Computed values

When Z phase (TaCrN) ((100) in-plane biaxial strain of +1%) is calculated with HISS, the mean atomic volume is 10.9 Å3/atom.